DFT results

With PBEsol+SOC, we obtain for Cd_Cu in β-PdCu (1 of 16 replaced) (remark: doubtful) a D(E) averaged from about 0.4 eV below to about 0.4 eV above EF of 0.878 states/eV per atom.